Calculated properties

ordered K$_{0.75}$Na$_{1.25}$S (P$\bar{4}$3m)
functional: PBEsol
CBM effective mass: 0.31 mₑ

Al2AsSb (P-4m2), +1% biaxial strain in the (001) plane
functional: rSCAN
min. optical phonon freq. at Γ (imag. as negative): 87.97 cm⁻¹

zinc-blende AlAs (F-43m), -0.75% biaxial strain in the (110) plane
functional: HSE03
computed minimum vertical band gap: 2.720 eV
lab value: unstrained AlAs (F-43m): smallest direct gap 2.9 eV (300 K)

ordered Hf$_{0.5}$Ti$_{0.5}$C (P4/mmm)
functional: r2SCAN
formation energy per atom: -1.03 eV per atom